Computed values

When Ta3S2 [I4/mmm] (u: 2.9, j: 0.48, double counting: fixed, bands: pbesol, kelvin: 600) is calculated with PBEsol+DMFT at 600 K with U = 2.9 eV, J = 0.48 eV and a fixed double counting, paramagnetic, the paramagnet's gap by DMFT is 0.0 eV, the mass enhancement by DMFT is 1.08, the electronic heat capacity coefficient γ by DMFT, per formula unit is 4.9 mJ/(mol K²), the paramagnet's largest lasting local moment along one axis by DMFT is 0.05 μB and the largest instantaneous local moment along one axis by DMFT is 1.66 μB.